{"compound": "monoclinic C4H2N5NaO", "space_group": "P21/c, no. 14", "method": "r2SCAN+rVV10", "B/G": 2.73, "longitudinal wave speed c_L [km/s]": 4.38, "transverse speed of sound [km/s]": 2.17, "v_m [km/s]": 2.44, "θ_D [K]": 306, "lower limit of lattice thermal conductivity [W/m·K]": 0.87}
{"compound": "Li3HfV2S6", "space_group": "C2/m", "method": "r²SCAN", "V spin moment magnitude (with SOC) [μ_B]": 2.00}
{"compound": "La2Ir2Te", "space_group": "P63/mmc", "method": "r2SCAN+rVV10", "elastic constant C11 [GPa]": 170, "elastic constant C12 [GPa]": 114, "elastic constant C13 [GPa]": 49.6, "elastic constant C33 [GPa]": 131, "elastic constant C44 [GPa]": 32.6}
{"compound": "Rb2Cu2PaTe4", "space_group": "C2/m", "method": "r2SCAN+rVV10", "shortest Cu–Te distance [Å]": 2.63, "shortest Pa–Te distance [Å]": 3.07, "shortest Rb–Te distance [Å]": 3.58}